DFT (LDA) predicts that Se4SnZr (space group I-4) has a single-crystal elastic constant C33 of 35.52 GPa, a single-crystal elastic constant C44 of 10.20 GPa, a VRH Poisson's ratio of 0.332, a speed of sound (longitudinal, polycrystalline) of 2.461 km s⁻¹, a transverse elastic wave velocity in the polycrystal of 1.236 km s⁻¹ and a Debye temperature from elastic constants of 135.4 K.